Simulation summary

crystal & case & theory & remark & S···S separation between the attacked centre and the departing atom [angstrom] & distance between the attacked S and the O of the molecule [angstrom] & O(molecule)–H(transferred) distance [angstrom] & distance d(S–H) between the leaving and transferred atoms [angstrom] \\
\hline
amorphous GeS2 & reaction S-S + H2O → S-OH + H-S of one molecule with one S-S bond, at one 2.02 Å bond picked as typical, with the attacked S bonded to 1 S and 1 Ge, and the leaving S to 1 S and 1 Ge at an angle of 105° to the bond, in the product & r2SCAN+rVV10 & a learned potential made the glass & 2.98 & 1.67 & 4.82 & 1.36 \\